Calculated properties

1. the aqueous equilibrium [Co(H2O)6]²⁺ + C4H4NO2⁻ ⇌ [Co(C4H4NO2)(H2O)5]⁺ + H2O, ligand, in any protonation state: succinimidate: ωB97M-V/C-PCM//B3LYP-D4 with no outer waters (remark: the same calculation in ωB97M-V/SMD missed its lab check) log10 of the association constant at 25 °C 15.4
2. aqueous complexation of the [Pb(NO3)(H2O)4]⁺ cation by the NO3⁻ anion to produce [Pb(NO3)2(H2O)2] + 2 H2O, ligand, in any protonation state: nitrate: PBE0-D3(BJ)/SMD//B3LYP-D4 with 12 explicit outer waters (remark: the same calculation in ωB97M-V/SMD missed its lab check; the method's mean absolute error on like measurements is 2.2 log units) log10 of the association constant at 25 °C 3.4